Computed values

crystal & symmetry & functional & valence-band separation E_v1 − E_v2 [eV] \\
\hline
low kalsilite (KAlSiO4) & - & DFT (r2SCAN) & 0.00 \\
BaAg2SnSe2S2 & C2 & r²SCAN+rVV10 & 1.68 \\
C20H10Br2N2 & C2/c & r²SCAN+rVV10 & 0.00 \\
rock-salt BaSe & Fm-3m & r²SCAN+rVV10 & 0.00 \\
SrPbZn2F8 & I-4 & DFT (r2SCAN) & 1.03 \\
C5H5CoN2S2 & P21/c & r²SCAN+rVV10 & 0.00 \\
ordered In0.5Al0.5P & I-42d & DFT (r2SCAN) & 0.00 \\
NaScCl4 & C2/c & r²SCAN+rVV10 & 0.00 \\
KNaGe2Cl6 & C2/c & r²SCAN+rVV10 & 0.00 \\
In3AsO7 & C2221 & DFT (r2SCAN) & 0.16 \\
Zn(NH3)CO3 & Pna21 & r²SCAN+rVV10 & 0.00 \\
Sr3Ca2Bi4 & P21/c & r²SCAN+rVV10 & 0.00 \\
K2BaCdP2 & Pmc21 & r²SCAN+rVV10 & 0.09 \\
ordered Ba1.5Sr0.5Si & Pmc21 & DFT (r2SCAN) & 0.13 \\
ThBrF3 & Pnma & DFT (r2SCAN) & 0.00 \\
SrPtS3 & Pnma & DFT (r2SCAN) & 0.00 \\